Simulation summary

1. heterobilayer with PtSe2 on top of polar CuGaP2Se6, PtSe2 on the polar layer's Cu-free face, √3×√3 on 1×1 cells twisted by 30°, polar layer strained to fit with its dipole pointing away from the interface: rev-vdW-DF2 (remark: not checked against measurements) E_VBM(PtSe2) − E_vac(below the polar layer) -5.330 eV, conduction band discontinuity, E_c(PtSe2) − E_c(polar layer) 0.761 eV, conduction band minimum of PtSe2 relative to the vacuum level below the polar layer -4.086 eV